DFT results

Calculations on Li3Rb2Cl5 (Immm, #71) with r²SCAN yield a nearest-neighbour Li–Cl distance of 2.39 Å and a nearest-neighbour Rb–Cl distance of 3.33 Å. Calculations on Al3Cu4Mg (P4/mmm, #123) with r²SCAN yield a nearest-neighbour Cu–Al distance of 2.55 Å and a nearest-neighbour Mg–Cu distance of 2.63 Å. With r2SCAN+rVV10, we obtain for WMoTeSe3 (P3m1) a nearest-neighbour Mo–Se distance of 2.54 Å, a nearest-neighbour W–Se distance of 2.54 Å and a nearest-neighbour W–Te distance of 2.70 Å. Calculations on Sn2Pt5Ba (Immm, #71) with r²SCAN yield a nearest-neighbour Pt–Sn distance of 2.62 Å and a nearest-neighbour Ba–Pt distance of 3.42 Å. Calculations on RhCo2Hf3 (Cmmm, #65) with r²SCAN yield a nearest-neighbour Hf–Co distance of 2.75 Å and a nearest-neighbour Hf–Rh distance of 2.77 Å. Calculations on CuMnTaO6 (P42nm) with r2SCAN+U yield a nearest-neighbour Mn–O distance of 1.88 Å, a nearest-neighbour Ta–O distance of 1.95 Å and a nearest-neighbour Cu–O distance of 1.97 Å. Calculations on Mg3Ni4Ga2 (C2/m) with r²SCAN yield a nearest-neighbour Ni–Ga distance of 2.34 Å and a nearest-neighbour Mg–Ni distance of 2.61 Å. Calculations on AgCsSe4 (P2_12_12_1, #19) with r2SCAN+rVV10 yield a Se–Se nearest-neighbor distance of 2.36 Å, a nearest-neighbour Ag–Se distance of 2.61 Å and a nearest-neighbour Cs–Se distance of 3.60 Å. With r2SCAN+rVV10, we obtain for C15H13N3O5SZn (P-1, #2) a nearest-neighbour H–O distance of 0.97 Å, a nearest-neighbour H–C distance of 1.08 Å, a nearest-neighbour N–C distance of 1.33 Å, a nearest-neighbour O–S distance of 1.45 Å and a nearest-neighbour Zn–O distance of 1.96 Å. With r²SCAN, we obtain for ScZrS2 (R3m) a nearest-neighbour Sc–S distance of 2.58 Å and a nearest-neighbour Zr–S distance of 2.62 Å. Calculations on ZnMg3Po4 (P-43m, #215) with r2SCAN+rVV10 yield a nearest-neighbour Zn–Po distance of 2.75 Å and a nearest-neighbour Mg–Po distance of 2.86 Å. Calculations on SrCaInGa (F-43m) with r²SCAN yield a nearest-neighbour Ca–Ga distance of 3.35 Å and a nearest-neighbour Sr–In distance of 3.35 Å.